DFT results

Ta2N (P-3m1), free-standing 0.82 nm diameter [10-10] nanowire, 21 atoms per repeat, as Ta14N7, 300 K, current along the wire | PBEsol on rescaled r²SCAN geometries (remark: not checked against measurements) | ballistic conductance at E − E_F = -0.2 eV 0.777 G₀ | ballistic conductance at E − E_F = -0.1 eV 1.65 G₀ | ballistic conductance at E − E_F = +0.1 eV 2.17 G₀ | ballistic conductance at E − E_F = +0.2 eV 2.57 G₀